We ran TASK on In-for-P substitution near the interface of Al2O3 with In-terminated InP(001) (4.7 Å into the InP from interface 2, the lower cation-terminated (001) face of InP against Al2O3, at a site bonded to 4 In) (remark: one site in one model; a metastable level in HSE06; the same calculation in HSE06 missed its lab check) and found that its transition level above valence band of InP (+2/+1) is 0.20 eV and its transition level above valence band of InP (+1/0) is 0.41 eV.